DFT results

Formula & Space group & Case & Method & Remark & Defect formation energy [eV] \\
\hline
AlBiInSb & R3m & neutral Al on the Sb site, 28-atom cell, from the pure elements & DFT-LDA & doubtful: it includes the strain energy of another functional's geometry & 2.02 \\